Computed values

- LaRu$_{2}$Sn$_{2}$ [I4/mmm, tetragonal]: r²SCAN electronic density of states at the Fermi level N(E$_{F}$) 0.47 per eV per atom
- Ir$_{2}$PtZn$_{6}$ [P6/mmm, hexagonal]: r²SCAN ⟨q$_{Bader}$⟩(Ir) -0.84 e, ⟨q$_{Bader}$⟩(Pt) -0.83 e, ⟨q$_{Bader}$⟩(Zn) 0.42 e
- La$_{5}$AuSe$_{4}$ [Immm, orthorhombic]: r2SCAN+rVV10 5d orbital population per La atom (occupied states) 2.1, occupied La 5d band center relative to the Fermi level -2.83 eV, 4f orbital population per La atom (occupied states) 0.2, occupied La 4f band center relative to the Fermi level -2.52 eV, 5d orbital population per Au atom (occupied states) 9.5, occupied Au 5d band center relative to the Fermi level -5.09 eV
- Cs2YbIBrCl2 [I4mm]: r2SCAN+rVV10 shifted to the HSE06 gap long-wavelength refractive index 1.70, high-frequency dielectric constant 2.89, index of refraction at 589 nm 1.73, birefringence Δn at long wavelengths 0.006, optical anisotropy Δn (589 nm) 0.003, Abbe's number 25